Q: What does TASK give for an As dangling bond (backed by one As, one Ga and one In) with added F near the interface of Al2O3 on As-terminated In0.5Ga0.5As(001) (In₀.₅Ga₀.₅As side of interface 2 with Al₂O₃ (lower In₀.₅Ga₀.₅As(001) face, As-terminated), distance 1.3 Å) (remark: one site in one model; shallow levels aren't counted; a lower structure may be missing; the passivant doesn't stay bonded at the defect; the defect moves or rebonds away from this site)?
A: The stable charge state q at EF = EV (In₀.₅Ga₀.₅As) is -1 e and the stable charge state at the CBM of In₀.₅Ga₀.₅As is -2 e.